Computed values

LiScAuIn (space group F-43m) was studied in LDA, where its electron effective mass m* equals 0.77 m_e.

CsBeAs (space group P-6m2) was studied in r2SCAN+rVV10, where its electron effective mass m* equals 0.35 m_e.

Cd3WN4 (space group I-42m) was studied in EV93, where its electron effective mass m* equals 0.73 m_e.

YScS3 (space group C2/m) was studied in r2SCAN+D3(BJ) (remark: doubtful), where its electron effective mass m* equals 0.73 m_e.

Within PBEsol, Ba3Sc2WO9 (space group P-3m1) is found to have an electron effective mass m* of 0.72 m_e.

Within r2SCAN+rVV10, Mg2LaNbO6 (space group I4/m) is found to have an electron effective mass m* of 0.36 m_e.

Within r2SCAN, Cd2Be4SOTe4 (space group C2) is found to have an electron effective mass m* of 0.23 m_e.

Within TASK, CaBePH (space group P3m1) is found to have an electron effective mass m* of 0.50 m_e.